Computed values

Zn3RhGa2 in Immm
functional: MACE-MPA-0 (machine-learned potential)
G_VRH: 23.01 GPa
Hill-averaged Young's modulus: 62.64 GPa
Poisson's ratio from the Hill-averaged bulk and shear moduli: 0.361
polycrystalline longitudinal sound velocity: 3.787 km s⁻¹
shear sound speed (polycrystalline): 1.767 km s⁻¹
ΘD (elastic): 232.8 K

Ta2CuCS2 in P3m1
functional: PET-OMAD-S (machine-learned potential)
G_VRH: 44.45 GPa
Hill-averaged Young's modulus: 122.0 GPa
second-order elastic constant C11: 229.6 GPa
second-order elastic constant C12: 90.12 GPa
second-order elastic constant C13: 136.4 GPa
second-order elastic constant C33: 286.8 GPa

Pb3SrO4 in Cmmm
functional: optB88-vdW
G_VRH: 47.71 GPa
Hill-averaged Young's modulus: 122.8 GPa
maximum zone-centre vibrational frequency of the computational cell: 397.6 cm⁻¹
Poisson's ratio from the Hill-averaged bulk and shear moduli: 0.286
polycrystalline longitudinal sound velocity: 4.223 km s⁻¹
shear sound speed (polycrystalline): 2.311 km s⁻¹

cubic Co4HfIr in F-43m, no. 216
functional: SevenNet-l3i5 (machine-learned potential)
G_VRH: 75.28 GPa
Hill-averaged Young's modulus: 198.8 GPa
second-order elastic constant C11: 278.1 GPa
second-order elastic constant C12: 138.2 GPa
second-order elastic constant C44: 79.08 GPa
Poisson's ratio from the Hill-averaged bulk and shear moduli: 0.321

B3 MgSe, at 1 GPa
functional: PET-OMAD-S (machine-learned potential)
G_VRH: 11.07 GPa
Hill-averaged Young's modulus: 30.90 GPa
second-order elastic constant C11: 57.02 GPa
second-order elastic constant C12: 45.36 GPa
second-order elastic constant C44: 16.99 GPa
Poisson's ratio from the Hill-averaged bulk and shear moduli: 0.395

monoclinic S4TeZr in P2/m, no. 10
functional: rVV10
G_VRH: 22.21 GPa
Hill-averaged Young's modulus: 55.31 GPa
Poisson's ratio from the Hill-averaged bulk and shear moduli: 0.245

monoclinic Pb6S5Te in C2/m, no. 12
functional: PET-OMAD-S (machine-learned potential)
G_VRH: 21.93 GPa
Hill-averaged Young's modulus: 57.36 GPa
Poisson's ratio from the Hill-averaged bulk and shear moduli: 0.308
polycrystalline longitudinal sound velocity: 3.173 km s⁻¹
shear sound speed (polycrystalline): 1.672 km s⁻¹
ΘD (elastic): 185.5 K

hexagonal AgAl3CuNiZr3 in P-6, no. 174
functional: EAM (force field)
G_VRH: 17.24 GPa
Hill-averaged Young's modulus: 49.02 GPa
second-order elastic constant C11: 116.6 GPa
second-order elastic constant C12: 90.25 GPa
second-order elastic constant C13: 109.5 GPa
second-order elastic constant C33: 128.2 GPa